Calculated properties

wurtzite GaN in P63mc, La-on-Ga substitution, net charge: +1, unpaired electrons: 1 by PBEsol (partly with r²SCAN force constants) + T-matrix (remark: not checked against measurements; the defect's scattering is probably a little low; a charged defect's resonance can depend on the cell's size; leaves out scattering by the defect's spin or reorientation; rough, as its electronic state depends on the k-points; sensitive to a small gap between the defect's levels) → frequency of the lowest phonon-scattering resonance, sharp or broad, determined from scattering phase shifts 1.7 THz
e + Cr(C2H4)(CO)5 → C2H4 + Cr(CO)5+ + 2e (dissociative ionization, gas phase) by r²SCAN-D4//ωB97X-D3(BJ) (remark: not checked against measurements; the double hybrid and the other functionals disagree; a ground state's spin is unsure) → thermochemical reaction threshold ΔE(0 K) 9.61 eV